When a dilute solid solution of thallium in tetragonal Hf3Si2 [P4/mbm, no. 127] is calculated with r2SCAN, the ΔH_sol(Tl) is 1.55 eV, the Tl solution enthalpy at saturation is 1.55 eV, the Tl-induced volume change per dopant atom is 0.8 Å^3 and the E_bind(Tl–vac) is 1.23 eV.